Simulation summary

Calculations on CsRbO (space group R3m) with HSE06 yield a calculated minimum direct energy gap of 2.02 eV, a theoretical density of 3.77 g/cm³ and an energy relative to competing phases of 8 meV per atom. With r2SCAN, we obtain for TiPtSb (space group F-43m) an E(lowest non-FM order) − E(FM) of 37 meV per magnetic atom.